Calculations on Ge₅SnS₅Te (space group P3m1, No. 156) (-1.2% biaxial strain in the (0001) plane) with r2SCAN+rVV10 (remark: doubtful: it relaxed to a cell whose proportions differ from the given one's by over 8%) yield an E_strained − E_unstrained of 0.336 meV/atom and a mean in-plane stress σ∥ (positive = tensile) of 0.376 GPa.
Calculations on chalcopyrite AgAlS₂ (+2% uniaxial strain along [001], other dimensions held) with vdW-DF-C09 yield an E_strained − E_unstrained of 2.054 meV/atom and a uniaxial stress σ (positive in tension) of 1.555 GPa.
Calculations on Ba₂HfSe₄ (barium hafnium selenide) (space group I4/mmm, No. 139) (+1.5% biaxial strain in the (001) plane) with mBEEF yield an E_strained − E_unstrained of 4.172 meV/atom and a mean in-plane stress σ∥ (positive = tensile) of 1.464 GPa.
With hybrid DFT (HSE06), we obtain for Sn₂GeSi₉ (space group P3m1, No. 156) (-1.2% uniaxial strain along [0001]) an E_strained − E_unstrained of 1.892 meV/atom and a uniaxial stress σ (positive in tension) of -2.259 GPa.
With DFT (r2SCAN), we obtain for half-Heusler TiCoSb (space group F-43m, No. 216) (+0.8% biaxial strain in the (001) plane) an E_strained − E_unstrained of 2.058 meV/atom and a mean in-plane stress σ∥ (positive = tensile) of 2.508 GPa.
With DFT (PBEsol), we obtain for Ca2SSe (space group R-3m) (-1.5% biaxial strain in the (0001) plane) an E_strained − E_unstrained of 3.831 meV/atom and a mean in-plane stress σ∥ (positive = tensile) of -1.668 GPa.
Calculations on beta-Ga₂O₃ (-1% uniaxial strain along [010]) with PET-MAD-S 1.6 (machine-learned potential) yield an E_strained − E_unstrained of 0.948 meV/atom and a uniaxial stress σ (positive in tension) of -2.842 GPa.
With PET-OMat-S+D3(BJ) (machine-learned potential), we obtain for GeTe₂ (space group Fdd2, No. 43) (-1.5% biaxial strain in the (001) plane) an E_strained − E_unstrained of 1.685 meV/atom and a mean in-plane stress σ∥ (positive = tensile) of -0.508 GPa.
With LAK, we obtain for rutile HfO2 (space group P42/mnm) (-1% biaxial strain in the (001) plane) an E_strained − E_unstrained of 3.700 meV/atom and a mean in-plane stress σ∥ (positive = tensile) of -4.053 GPa.
With PBEsol+D3, we obtain for chalcopyrite CuBS₂ (+4.5% uniaxial strain along [001]) an E_strained − E_unstrained of 10.01 meV/atom and a uniaxial stress σ (positive in tension) of 5.395 GPa.
With CHGNet 0.3.0 (machine-learned potential), we obtain for Heusler FeCo₂Ga (-0.75% uniaxial strain along [111]) an E_strained − E_unstrained of 0.415 meV/atom and a uniaxial stress σ (positive in tension) of -1.476 GPa.
Calculations on alpha-quartz SiO2 (space group P3221) (-2% biaxial strain in the (0001) plane) with PET-OMAD-S (machine-learned potential) yield an E_strained − E_unstrained of 2.648 meV/atom and a mean in-plane stress σ∥ (positive = tensile) of -1.681 GPa.